Calculated properties

Compound; Space group; Case; expt.; Functional; Result
hexagonal Zr5Sb3As; P6_3/mcm; -; -; r2SCAN+rVV10; energy of formation -0.97 eV per atom
orthorhombic CoB; Pnma; -; -; r2SCAN meta-GGA; energy of formation -0.29 eV per atom
cubic K3SbS4; I-43m; -; -; DD-r2SCANH with spin-orbit coupling; computed band gap 4.40 eV
(110) A15 Mo3Ir surface; -; -; -; r2SCAN meta-GGA; surface energy 3.05 J/m²
rhombohedral LaBiO3; R3c; -; -; r2SCAN meta-GGA; "shear modulus 18 GPa; Young's modulus 48 GPa"
UIr3B2; P6/mmm; (10-11) surface; -; r2SCAN meta-GGA; work function 4.06 eV
TaVB3; Cmcm; -; -; r2SCAN meta-GGA; bulk modulus 304 GPa
(201) tetragonal ZrO2 surface; -; -; ZrO2 (tetragonal, P42/nmc): mean surface energy 0.9 J/m² (nanostructure, surface enthalpy, nanocrystalline samples, area from XRD crystallite size, oxide melt solution calorimetry); r2SCAN+rVV10; surface energy 1.57 J/m²